Computed values

With r2SCAN, we obtain for KBCF6 (space group P21/c) a B NQCC (absolute value) of 1.10 MHz, a highest nuclear quadrupole resonance frequency of boron of 0.548 MHz, an electric field gradient Vzz at C of -6.36 ×10²¹ V/m² and a carbon electric field gradient (EFG) asymmetry parameter of 0.05. Calculations on Co3Al2Si (space group P4/mmm) with r2SCAN yield a μ_0M_s of 0.25 T and a spin polarization ratio at the Fermi level of 62 %. Calculations on BaAg8S5 (space group P21/m) with r2SCAN yield a bulk/shear modulus ratio of 3.64, a longitudinal wave velocity of 3.30 km s⁻¹, a transverse speed of sound of 1.48 km s⁻¹, a mean acoustic wave velocity of 1.67 km s⁻¹, a Debye temp. of 180 K and a κL,min of 0.46 W/m-K. With r2SCAN, we obtain for neptunium-237 Mössbauer spectra of orthorhombic Al₇Cu₅Np (space group #44) a δ(Np) relative to NpAl₂ of 11 mm/s. With r2SCAN, we obtain for triclinic IrSi₃P₃ (space group #1) a P–P nearest-neighbor distance of 2.21 angstrom, a Si–P nearest-neighbor distance of 2.26 angstrom and an Ir–Si nearest-neighbor distance of 2.37 angstrom. With r2SCAN, we obtain for rhombohedral Na₆OCl₄ (space group #167) an oxygen 2p occupation number per atom of 5.5, an occupied O 2p band centre relative to the VBM of -0.34 eV, a chlorine 3p occupation number per atom of 5.8 and an occupied Cl 3p band centre relative to the VBM of -3.78 eV. With r2SCAN, we obtain for tetragonal Zn₄Cu₅Ni (space group #123) a spectral width of the hyperbolic regime of 0.00 eV and an interband ε2 averaged over 800–2500 nm of 30. Calculations on CeTcAsN (space group P4/nmm) with r2SCAN yield a cerium 5d occupation number per atom of 1.8, an occupied Ce 5d band centre relative to EF of -3.43 eV, a cerium 4f occupation number per atom of 1.0, an occupied Ce 4f band centre relative to EF of -1.90 eV, a technetium 4d occupation number per atom of 6.2 and an occupied Tc 4d band centre relative to EF of -2.46 eV. With r2SCAN, we obtain for tetragonal AuPdTaTi (space group #99) a titanium 3d occupation number per atom of 2.9, an occupied Ti 3d band centre relative to EF of -1.97 eV, a tantalum 5d occupation number per atom of 3.9, an occupied Ta 5d band centre relative to EF of -2.45 eV, a palladium 4d occupation number per atom of 9.2 and an occupied Pd 4d band centre relative to EF of -3.82 eV. Calculations on orthorhombic AlY₃C₃ (space group #51) with r2SCAN+rVV10 yield a real part of the relative permittivity at 633 nm of 3.0 and an imaginary part of the dielectric constant at a wavelength of 633 nm of 11. Calculations on orthorhombic Zn₂Pt₃La₂ (space group #63) with r2SCAN yield an electric field gradient Vzz at Zn of -2.11 ×10²¹ V/m², a zinc electric field gradient (EFG) asymmetry parameter of 0.18, a Zn NQCC (absolute value) of 6.23 MHz and a highest nuclear quadrupole resonance frequency of zinc of 1.86 MHz. With r2SCAN, we obtain for HfZrV4 (space group F222) an electric field gradient Vzz at Hf of 15.1 ×10²¹ V/m², a hafnium electric field gradient (EFG) asymmetry parameter of 0.41, a Hf NQCC (absolute value) of 1230 MHz, a highest nuclear quadrupole resonance frequency of hafnium of 259 MHz, an electric field gradient Vzz at Zr of 9.38 ×10²¹ V/m² and a zirconium electric field gradient (EFG) asymmetry parameter of 0.23. Calculations on orthorhombic ZnIr₆Ti₅ (space group #71) with r2SCAN yield an enthalpy of formation of -0.88 eV per atom. Calculations on Nb3N2 (space group R-3c) with r2SCAN yield a ⟨q_Bader⟩(Nb) of 1.16 e and a ⟨q_Bader⟩(N) of -1.74 e. With HSE06, we obtain for cubic Cr₂MgTe₄ (space group #227) a calculated band-gap energy of 0.62 eV. With r2SCAN, we obtain for rhombohedral PdSrO₃ (space group #167) an electron effective mass in the ab plane of 1.4 m₀ and a me* along c of 2.1 m₀. Calculations on monoclinic AlZn₄Sc (space group #12) with r2SCAN yield a reflectance trough wavelength of 430 nm and a reflectance at the dip minimum of 57 %. Calculations on triclinic Mo₂FeSe₄ (space group #2) with r2SCAN yield a C24 of -4.9 GPa, a C25 of 3.0 GPa, a C26 of -4.1 GPa, a C34 of -3.0 GPa, a C35 of -9.6 GPa and a C36 of 1.3 GPa. Calculations on RhIrPt2 (space group Pmm2) with r2SCAN yield a CIE L* of 91, an a* (CIELAB colour) of 0.00, a CIE 1976 b* coordinate of 2 and a metric chroma C*ab of 2. Calculations on triclinic Fe₆O₇F₅ (space group #1) with r2SCAN+U yield an enthalpy of formation of -1.93 eV per atom. Calculations on monoclinic Pa₂Tl₃NaTe₆ (space group #12) with r2SCAN+rVV10 yield a me* along c of 2.3 m₀, an electron effective mass along [010] of 2.6 m₀ and an effective mass of electrons normal to the (100) plane of 8.7 m₀. Calculations on orthorhombic AgK₂GeCl₅ (space group #36) with r2SCAN+rVV10 yield a germanium 4p occupation number per atom of 1.6, a chlorine 3p occupation number per atom of 5.6 and an occupied Cl 3p band centre relative to the VBM of -2.72 eV. Calculations on CeCr2IO8 (space group Cmmm) with r2SCAN yield a resistivity–mean free path product along the worst axis of 597 ×10⁻¹⁶ Ω m². Calculations on tetragonal In₄ZrMg₂ (space group #139) with r2SCAN yield a CIE L* of 83, an a* (CIELAB colour) of 1, a CIE 1976 b* coordinate of 0.00 and a metric chroma C*ab of 1.